Simulation summary

Calculations on monoclinic LiSbTe₂ (space group C2) with LDA (remark: doubtful: the gap is so narrow that the bands may be inverted) yield a conduction-band effective mass of 0.18 m0.
Calculations on monoclinic Ni₂TeSe₂O₈ (space group C2/c) with PBE+U yield a volume of 14.7 Å³ per atom.